Calculated properties

Calculations on EuPdCuP2 in I-4m2 with r2SCAN meta-GGA yield an optical reflectivity R at 450 nm of 39 %, an optical reflectivity R at 550 nm of 41 %, an optical reflectivity R at 633 nm of 43 % and an optical reflectivity R at 650 nm of 44 %.
With r2SCAN meta-GGA, we obtain for Ta2CrB6 (tantalum chromium boride) in P6/mmm an optical reflectivity R at 450 nm of 54 %, an optical reflectivity R at 550 nm of 58 %, an optical reflectivity R at 633 nm of 62 % and an optical reflectivity R at 650 nm of 63 %.
With r2SCAN meta-GGA, we obtain for Mn3GeC in I4/mcm an optical reflectivity R at 450 nm of 45 %, an optical reflectivity R at 550 nm of 52 %, an optical reflectivity R at 633 nm of 55 % and an optical reflectivity R at 650 nm of 55 %.
With r2SCAN meta-GGA, we obtain for Ba2Cu5Zn5 intermetallic in Pmmm an optical reflectivity R at 450 nm of 58 %, an optical reflectivity R at 550 nm of 61 %, an optical reflectivity R at 633 nm of 71 % and an optical reflectivity R at 650 nm of 72 %.
With r2SCAN meta-GGA, we obtain for LaNiZn2 in R3m an optical reflectivity R at 450 nm of 54 %, an optical reflectivity R at 550 nm of 51 %, an optical reflectivity R at 633 nm of 65 % and an optical reflectivity R at 650 nm of 66 %.
With r2SCAN meta-GGA, we obtain for GdCoAl5 intermetallic in P4/mmm an optical reflectivity R at 450 nm of 54 %, an optical reflectivity R at 550 nm of 49 %, an optical reflectivity R at 633 nm of 47 % and an optical reflectivity R at 650 nm of 48 %.
Calculations on Mg2Au6Sn intermetallic in C2/m with r2SCAN meta-GGA yield an optical reflectivity R at 450 nm of 65 %, an optical reflectivity R at 550 nm of 69 %, an optical reflectivity R at 633 nm of 72 % and an optical reflectivity R at 650 nm of 72 %.
With r2SCAN meta-GGA, we obtain for low-temperature covellite (cupric sulfide) an optical reflectivity R at 450 nm of 29 %, an optical reflectivity R at 550 nm of 20 %, an optical reflectivity R at 633 nm of 12 % and an optical reflectivity R at 650 nm of 11 %.
With r2SCAN meta-GGA, we obtain for YMg2Si2 (yttrium magnesium silicide) in P4/mmm an optical reflectivity R at 450 nm of 53 %, an optical reflectivity R at 550 nm of 50 %, an optical reflectivity R at 633 nm of 47 % and an optical reflectivity R at 650 nm of 47 %.
Calculations on AsP in P2/m with r²SCAN+rVV10 yield an optical reflectivity R at 450 nm of 44 %, an optical reflectivity R at 550 nm of 40 %, an optical reflectivity R at 633 nm of 42 % and an optical reflectivity R at 650 nm of 42 %.
With r2SCAN meta-GGA, we obtain for In2Ga2Sn intermetallic in C2/m an optical reflectivity R at 450 nm of 85 %, an optical reflectivity R at 550 nm of 87 %, an optical reflectivity R at 633 nm of 87 % and an optical reflectivity R at 650 nm of 86 %.
With r2SCAN meta-GGA, we obtain for MgZr3Zn2 intermetallic in P4/mmm an optical reflectivity R at 450 nm of 60 %, an optical reflectivity R at 550 nm of 60 %, an optical reflectivity R at 633 nm of 58 % and an optical reflectivity R at 650 nm of 57 %.